Simulation summary

- PtS2, two-dimensional (2D) nanosheet: HSE06 electron affinity 4.42 eV
- MnBi2Se2Te2 (space group R3m), sheet, 1 layer: rev-vdW-DF2 (remark: doubtful) electron affinity 4.14 eV
- orthorhombic CeTh2O6 (space group Immm), (001) surface, slab thickness = 5.8 Å: r²SCAN+D4 electron affinity 2.48 eV
- hexagonal InS (space group P63/mmc), two-dimensional (2D) nanosheet, 2L: PBE+D3(BJ) electron affinity 4.70 eV
- Sb2Se2Te (space group R-3m), sheet, 1 layer: PBE+D3 electron affinity 4.69 eV
- 2H-SnS2, two-dimensional (2D) nanosheet, 3L: r²SCAN+D3(BJ) electron affinity 5.19 eV; vs observed: SnS2 (P-3m1): electron affinity = 4.16 eV (single crystal, 300 K, slight surface contamination, possible band bending, XPS and IPES)
- YOI (space group P4/nmm), sheet, 2 layers: PBE0@PBE electron affinity 2.00 eV
- γ-P3N5 (space group Imm2), (100) surface, 5.2 Å film: LAK electron affinity 4.67 eV
- CuPt-ordered GaAlAs2 (space group R3m), (11-20) surface, 6.0 Å film: HSE06@PBE electron affinity 4.71 eV
- cubic AgLiTe (space group F-43m), (110) surface, slab thickness = 6.9 Å: PBE+D3(BJ) electron affinity 3.53 eV
- cubic ZnO (space group F-43m), (110) surface, slab thickness = 11.3 Å: PBE0@PBE electron affinity 4.38 eV; vs observed: ZnO (phase not stated): electron affinity = 4.1 eV (from conduction band level relative to vacuum)
- GeSiO4 (space group C2221), (110) surface, 10.1 Å film: PBE+D3 electron affinity 4.48 eV